Computed values

Al7InO12 (space group Pm)
functional: GGA-PBEsol
volume: 11.5 Å³/atom